First-principles data

r²SCAN run on Cu2CdGeS2Te2 (space group Fmm2), O substituting for S, 1 in 8 finished: substitution energy = -0.5 eV
evGW@r2SCAN run on Ga₆PAs₅ (space group #25), gallium-site aluminum (AlGa) (site 3 of 4), 1 in every 12 substituted finished: calculated widest gap near the Fermi level = 1.894 eV, calculated gap between filled and empty levels = 1.894 eV
HISS run on beta′-MoO₃ (space group #14), molybdenum-site zirconium (ZrMo) (site 2 of 2), 1 in every 8 substituted (remark: doubtful) finished: calculated widest gap near the Fermi level = 2.750 eV; vs lab value: undoped MoO3 (Pnma): band gap 2.9 eV (crystalline)
PET-MAD-S 1.6 (machine-learned potential) run on FrNa2LiCu2P2 (space group C2/m) finished: bulk modulus = 26 GPa
PET-MAD-S 1.6 (machine-learned potential) run on Sc2ZrNi4Si4 (space group Immm), Ga substituting for Si (6-fold site), 1 in 16 finished: substitution energy = 0.7 eV
r2SCAN+rVV10 run on TiIrCoGe (space group #119), (100)-oriented surface, thickness t = 9.6 Å finished: surface energy = 2.7 J/m²
SevenNet-0 (machine-learned potential) run on Ge2SnN4 (space group R3m) finished: bulk modulus = 183 GPa
HISS run on Bi3AsSe2 (space group C2/c), (010) surface, 6.9 Å film (remark: doubtful) finished: density of states within about 0.2 eV of the Fermi level = 0.281 states/eV per atom